Crystal; Space group; Functional; Magnetic moment [μB/atom]
La8Hf15Ir16Au; P-4m2; r2SCAN meta-GGA; 0.00
Ni3RhGe4; No. 11; r2SCAN meta-GGA; 0.00